DFT results

Sr2NiUO6 (space group C2/m) was studied in r2SCAN+U, where its calculated density equals 6.92 g/cm3 and its signed distance to the hull of all other phases (positive above) equals 25 meV atom⁻¹.